At the DFT (LDA) level, ScAlO₃ (space group Pm3̄m, No. 221) (remark: doubtful: it includes the strain energy of another functional's geometry) shows a ΔE (vs. I4/mcm phase) of 236.4 meV/atom.
According to PW91, cubic perovskite SrHfO₃ (remark: doubtful: it includes the strain energy of another functional's geometry) has a ΔE (vs. I4/mcm phase) of 28.09 meV/atom.
At the DFT (PBEsol) level, hexagonal YAlO₃ (space group P6₃/mmc, No. 194) shows a ΔE (vs. I4/mcm phase) of 87.82 meV/atom.
At the DFT (PBE) level, perovskite LaScO₃ shows a ΔE (vs. I4/mcm phase) of -57.36 meV/atom.